Simulation summary

DFT-LDA predicts that Sn8AuCu in C222, no. 21 (remark: doubtful: it includes the strain energy of another functional's geometry) has an alloy formation enthalpy from the Ccce parent compounds AuSn4 and CuSn4 of 2.019 meV/atom.